Simulation summary

Within r²SCAN ΔSCF on r²SCAN+rVV10 geometries, a C atom (bonded to H, O and 2 C) of intact adsorbed iPrOH on clean c-TaN(100) with a distorted structure (0.65 nm⁻² coverage) (remark: its lab check passed, but had no case like this; the thin slab distorts; the surface is metastable, as it has a lower form; the slab is probably too thin, so it may be 0.4 eV off; the hole is probably overscreened in this small cell) is found to have a core-level C 1s binding energy (from the Fermi level, calibrated to one measured line) of 287.84 eV.
Within HSE06 ΔSCF on r²SCAN+rVV10 geometries, a C atom (in C2H4; bonded to 2 H and C, and to Si of the surface) of reacted C2H4 (inserted into a surface Si-O bond) on SiO2 (amorphous, dried, strained and exposed Si, free OH: 1.4/nm²) (0.69 nm⁻² coverage) (remark: its lab check passed, but had no case like this; one small patch, and a learned potential made the glass; the surface is metastable, as it has a lower form; other products may be lower) is found to have a core-level C 1s binding energy (from the vacuum level of the adsorbate-free surface, calibrated to one measured line) of 290.46 eV.